beta-MnB by GGA-PBE => density of states at the Fermi energy 0.545 states/eV per atom, spin polarization ratio near the Fermi energy 34.80 %, largest local magnetic moment (spin contribution) 1.859 μB
SrSc2NbO6 [#155] by r2SCAN+SOC => density of states at the Fermi energy 0.494 states/eV per atom
PbRuO3 [Pm-3m], at 2.5 GPa by RPBE => density of states at the Fermi energy 0.468 states/eV per atom, spin polarization ratio near the Fermi energy -11.51 %, largest local magnetic moment (spin contribution) 1.179 μB
NbZrCN [#123], at 8 GPa by r²SCAN => density of states at the Fermi energy 0.328 states/eV per atom, ⟨vF⟩ 8.385 10⁵ m/s
WMoO4 [Cmmm] by r²SCAN => density of states at the Fermi energy 0.281 states/eV per atom
ZrCo2 [#227] by WC => density of states at the Fermi energy 1.269 states/eV per atom
TiMoSe4 [#187], at 6 GPa by optB88-vdW => density of states at the Fermi energy 0.284 states/eV per atom
ScAg4 [I4/m], at 2 GPa by GGA-PBEsol => density of states at the Fermi energy 0.349 states/eV per atom
orthorhombic CoTe2 by LAK => density of states at the Fermi energy 1.072 states/eV per atom
TiMo [#65] by DFT-LDA => density of states at the Fermi energy 1.053 states/eV per atom, ⟨vF⟩ 4.909 10⁵ m/s
MgAg3 [#194], on the lattice of MgCd3 by GGA-PBE => density of states at the Fermi energy 0.274 states/eV per atom
Ge3C [#160] by GGA-PBE => density of states at the Fermi energy 0.135 states/eV per atom
AuHgPb8 [#21], on the lattice of AuHgSn8 by GGA-PBE (remark: doubtful) => density of states at the Fermi energy 0.332 states/eV per atom
HfN [#194] by GGA-PBE => density of states at the Fermi energy 0.284 states/eV per atom
Mo2AlCu [Pmm2], at 8 GPa by GGA-PBEsol => density of states at the Fermi energy 0.639 states/eV per atom, ⟨vF⟩ 3.579 10⁵ m/s
ZnSiN2 [#187] by PBE+D3(BJ) => density of states at the Fermi energy 0.266 states/eV per atom, ⟨vF⟩ 5.301 10⁵ m/s
CoTe [#194], -0.75% biaxial strain in the (0001) plane by GGA-PBE => density of states at the Fermi energy 0.835 states/eV per atom, strain energy per atom 1.284 meV/atom, average of the two in-plane principal stresses (tension taken as positive) -1.623 GPa
Mn4Co4CN [#123] by GGA-PBE => density of states at the Fermi energy 0.988 states/eV per atom, spin polarization ratio near the Fermi energy -43.09 %, largest local magnetic moment (spin contribution) 2.270 μB
W3Ru3AlSi2 [#189], at 4 GPa by GGA-PBE => density of states at the Fermi energy 0.739 states/eV per atom
Fe3NiP [#221] by DFT-LDA => density of states at the Fermi energy 1.554 states/eV per atom, spin polarization ratio near the Fermi energy -78.94 %, largest local magnetic moment (spin contribution) 1.492 μB
CaSc2NbO6 [#155] by r²SCAN => density of states at the Fermi energy 0.414 states/eV per atom
TiTa [Cmmm], -1.6% uniaxial strain along [100] by revPBE => density of states at the Fermi energy 1.824 states/eV per atom, ⟨vF⟩ 3.500 10⁵ m/s, strain energy per atom 0.948 meV/atom, uniaxial stress σ (positive in tension) -1.118 GPa
WTiO4 [#65], +2% biaxial strain in the (010) plane by revPBE => density of states at the Fermi energy 0.715 states/eV per atom, average of the two in-plane principal stresses (tension taken as positive) 10.09 GPa
Mn6AuGaC2 [#123], -0.5% biaxial strain in the (100) plane by GGA-PBE => density of states at the Fermi energy 0.622 states/eV per atom, spin polarization ratio near the Fermi energy -53.38 %, largest local magnetic moment (spin contribution) 2.606 μB, strain energy per atom 0.596 meV/atom, average of the two in-plane principal stresses (tension taken as positive) -1.564 GPa
HfTa3C4 [#47] by r²SCAN (remark: doubtful: the k-mesh, or the interpolation on it, may be too coarse) => density of states at the Fermi energy 0.321 states/eV per atom
RuNiGa2 [P4/mmm] by revPBE => density of states at the Fermi energy 0.357 states/eV per atom, ⟨vF⟩ 5.354 10⁵ m/s
Y6AlC2Pb [P4/mmm], -2% biaxial strain in the (001) plane by GGA-PBE => density of states at the Fermi energy 0.301 states/eV per atom
HfAlN [Pmn21] by GGA-PBEsol => density of states at the Fermi energy 0.323 states/eV per atom
MgP2ZrS6, free-standing 2D crystal, on the lattice of MgP2TiS6 by r²SCAN => density of states at the Fermi energy 0.510 states/eV per atom
zinc blende Sn0.5Ge0.5 by GGA-PBE => density of states at the Fermi energy 0.052 states/eV per atom
CoNi2Si6 [#71], +1.5% biaxial strain in the (001) plane by GGA-PBE => density of states at the Fermi energy 0.153 states/eV per atom
fcc Al by WC => density of states at the Fermi energy 0.408 states/eV per atom, ⟨vF⟩ 14.32 10⁵ m/s, Voigt–Reuss–Hill shear modulus 33.91 GPa, Hill-averaged Young's modulus 89.76 GPa, elastic tensor component C11 126.7 GPa, elastic tensor component C12 63.93 GPa; vs experiment: shear modulus 27 GPa (291 K), Young's modulus 70 GPa (bulk), C11 108 GPa (fcc), C12 60.41 GPa (single crystal, 298 K)